DFT results

[hybrid DFT (HSE06)] lithium hydrogen fluoride (I4̄m2): magnetic moment per atom = 0.00 Bohr magnetons per atom
[r2SCAN+rVV10] KInCl (P4/nmm): optical transmission window width above the lowest-energy plasmon = 2.60 eV, hyperbolic window width ΔE = 3.51 eV, CIELAB chroma C*ab = 2, perceptual lightness L* = 84, a* (redness/greenness) = 0.00, b* color value (+ yellow, − blue) = 2
[DFT (r2SCAN)] ordered K₀.₅Na₀.₅BO₂ (R3): volume = 12.6 A^3/atom
[r2SCAN+rVV10] cupric telluride (P3̄m1): formation energy = -0.06 eV/atom; vs observed: CuTe (Pmmn): formation enthalpy -6 kcal/mol (298 K)
[r2SCAN+rVV10] K₃AuSn₄ (Pmmn): magnetic moment per atom = 0.00 Bohr magnetons per atom
[r2SCAN, of the electrons alone, at long wavelengths] sodium orthophosphate (Pmn2₁): double refraction = 0.004, refractive index = 1.475; vs observed: Na3PO4 (P-421c): refractive index 1.493 (at 589 nm, least principal value)
[at 0 K, r2SCAN+rVV10] KPbHS₂ (R3m): largest linear electro-optic coefficient at constant strain = 12.40 pm/V, maximum clamped electro-optic figure of merit n³r = 132.7 pm/V, maximum clamped EO figure of merit n³r/εr (εr in the field direction) = 13.50 pm/V
[r2SCAN+D4] HfTe (P4/nmm), wavelength: 633, thickness: 10: CIELAB chroma C*ab = 2, solar absorptance of a flat surface = 58 %, visible light transmittance of a 10 nm thick film = 28 %, hyperbolic window width ΔE = 0.00 eV
[hybrid DFT (HSE06)] LiPb₃BiO₅ (Cm): volume = 21.7 A^3/atom
[DFT (r2SCAN)] YNb6Sn6 (P6/mmm): mass density = 8.11 g cm⁻³, energy relative to competing phases = -21 meV atom⁻¹, cohesive energy (E_coh) = 5.15 eV/atom, density of states at the Fermi energy = 0.17 per eV per atom
[r2SCAN with independent particles and HSE06's gap] vacancy-ordered double perovskite Rb2PdBr6 (Fm-3m): maximum theoretical power conversion efficiency (PCE) of a solar absorber layer 50 nm thick = 11.8 %
[hybrid DFT (HSE06)] natrite (disodium carbonate): computed minimum direct band gap = 6.06 eV
[DD-r2SCANH with spin-orbit coupling] KNaCdO2 (C2/c): smallest vertical gap relative to the band gap Eg, both from DD-r2SCANH = 0.00 eV
[DFT (r2SCAN)] Pt₃In₂S₂ (R3̄m): formation energy = -0.49 eV/atom
[r2SCAN+rVV10] Mg₂ZnBN₃ (Pmmm): computed Eg = 1.41 eV
[r2SCAN with spin-orbit coupling] BaGaSnH (P3m1): CBM spin splitting (r2SCAN) = 0.000 meV, r2SCAN spin splitting at the valence band maximum = 0.000 meV, Rashba parameter at the conduction band minimum (r2SCAN) = 0.02 eV Å, Rashba parameter at the VBM (r2SCAN) = 0.00 eV Å, valley splitting at the valence band maximum (r2SCAN) = 0.000 meV